Simulation summary

| Compound | Symmetry | Case | Method | Remark | Result |
|---|---|---|---|---|---|
| AlTe | P6$_{3}$/mmc | - | r2SCAN+D3(BJ) | - | E$_{form}$ -0.18 eV per atom |
| WMo$_{2}$B$_{2}$ | P4/mbm | - | PET-MAD-S 1.6 (machine-learned potential) | - | elastic constant C$_{44}$ 163.2 GPa; Poisson's ratio (Voigt–Reuss–Hill average) 0.238; longitudinal wave velocity of the polycrystalline aggregate 6.336 km/s; v$_{t}$ (polycrystal) 3.716 km/s; Debye temperature from elastic wave velocities 543.9 K |
| AlGaS$_{2}$Se | Cm | +1% biaxial strain in the (100) plane, other dimensions held | r2SCAN meta-GGA | - | ε$_{s}$ 8.3 |
| FeMn$_{2}$Si | F$\bar{4}$3m | - | DFT (PBEsol) | not the ground state; doubtful | Debye temperature from elastic wave velocities 659.4 K |